Calculated properties

a single Mg adatom on monolayer MoTe2 by GGA-PBEsol (remark: the same calculation in r2SCAN+rVV10 missed its lab check on metal adatoms) => adatom adsorption energy E_ads (gas-phase atom as zero, negative if bound) -0.389 eV
a single Sb adatom on bare Si(100), with buckled dimers (p(2×2)) by rev-vdW-DF2 (remark: not checked against measurements; the adatom is metastable, as it's lower once it enters or rearranges the surface) => adatom adsorption energy E_ads (gas-phase atom as zero, negative if bound) -2.965 eV